DFT results

formula & symmetry & method & energy relative to the composition-weighted average of AlPS$_{3}$Se and GaPS$_{3}$Se in their P1 forms [meV/atom] \\
\hline
ordered Al$_{0.5}$Ga$_{0.5}$PS$_{3}$Se & P1 & PET-MAD-S 1.6+D3(BJ) (machine-learned potential) & 0.061 \\